DFT results

compound	system	functional	remark	gallium-71 quadrupolar coupling C_Q [MHz]
amorphous InGaZnO4 quenched at 270 K/ps	Ga atom (bonded to 4 O at 1.82 to 1.89 Å) (the higher in coupling of 2 such), defect-free, quenched sample 8	HSE06 on r²SCAN geometries	such values missed their lab check; a learned potential made the glass	20.7